Simulation summary

According to r²SCAN, orthorhombic AlB$_{3}$N$_{4}$ in Pmm2 has a computed lowest direct band-gap energy E$_{dir}$ of 3.323 eV.

At the bond-order (force field) level, tetragonal Cd$_{2}$SeTe in P$\bar{4}$m2 (under biaxial strain of -0.8% in the (001) plane) (remark: without LO-TO splitting) shows a highest-frequency Γ mode without LO–TO splitting of 221 cm⁻¹.

According to HSE06, a sheet of GeSc2S2Te2 (-1% biaxial strain in its plane) has a computed bandgap of 0.00 eV.

At the MACE-MPA-0 (machine-learned potential) level, hexagonal AgAu$_{4}$In in P$\bar{6}$m2 shows a ΔE$_{f}$ of -0.06 eV/atom.

At the PBEsol level, Ta3W2Ru5 in P4/mmm shows a cell parameter a of 2.909 Å, a lattice parameter c of 17.88 Å, a crystal density of 15.53 g/cm^3 and a mean nearest-neighbor separation of 2.705 Å.

At the LDA level, cubic Al$_{4}$PAs$_{3}$ in P$\bar{4}$3m shows an electron band mass of 0.30 m_0.

At the HSE06 level, tetragonal PbTiO$_{2}$Se in P4/mmm (constrained to the PbTiO$_{2}$S lattice) shows a computed lowest direct band-gap energy E$_{dir}$ of 0.388 eV.

At the PBEsol level, rhombohedral HfSiC$_{2}$ in R3m shows a mean atomic volume of 12.9 Å³/atom.